Simulation summary

## Ba3CaFe2O9 (P-3m1), Ni substituting for Fe, 1 in 6
PBEsol results
net spin moment of the cell: 4 μB
largest spin moment on one atom: 2.132 μB

## SrPd₄Al₈ (C2/m), neutral Al-site vacancy (V_Al) (10-fold site), 26-atom host supercell, chemical potentials taken from the elemental phases
r2SCAN results
formation energy: 1.9 eV

## BaGa₄ (100) surface (I4/mmm), 13.6 Å thick film
HSEsol results
calculated band gap: 0.0 eV

## AlB2-type CrB2 (P6/mmm)
LDA results
remark: doubtful: it includes the strain energy of another functional's geometry
formation energy: -0.4 eV/atom
measured: formation enthalpy = -30 kcal/mol (298 K)

## ZrTiMoCu (F4̄3m), Mn-for-Ti substitution (Mn_Ti), sublattice concentration 1/8
r2SCAN+rVV10 results
remark: doubtful
substitution energy: 0.7 eV

## Co₂Al₃ (101̄1) surface (R3̄m), 4.7 Å thick film
r2SCAN results
density of states within about 0.2 eV of the Fermi level: 0.385 states/eV per atom
largest spin moment on one atom: 1.863 μB

## Ca₄Au₅Si₃ (Cm), neutral Ca-site vacancy (V_Ca) (next to 7 Au, 4 Ca and 5 Si), 36 atoms per supercell
r2SCAN results
remark: doubtful: the average over energy may be far from the value at the Fermi level itself, and can even change the other way
density of states within about 0.4 eV of the Fermi level: 0.331 states/eV per atom

## PtNi₂Ge₄ (R3̄m)
r2SCAN results
density of states within about 0.2 eV of the Fermi level: 0.315 states/eV per atom

## ZrTaAlC (P63mc)
HSE06 results
remark: doubtful: it includes the strain energy of another functional's geometry
formation energy: -0.7 eV/atom

## SrCaInN (001) surface (Cmcm), 14.8 Å thick film
r2SCAN results
mean distance to the nearest neighbour: 2.569 Å
distance between the film's outermost nuclei: 12.73 Å
shortest distance between two atoms: 2.376 Å

## CaZrAs₂O₈ (C2/m)
r2SCAN results
shear modulus (Hill average): 39.04 GPa
Young's modulus (Hill average): 96.35 GPa
Poisson's ratio (Hill average): 0.234
longitudinal speed of sound in a polycrystal: 5.314 km/s
transverse speed of sound in a polycrystal: 3.131 km/s
elastic Debye temperature: 426.4 K

## Ca7Pd2Au2 (Imm2), (010) surface, 15.2 Å film
PBEsol results
surface energy: 0.8 J/m2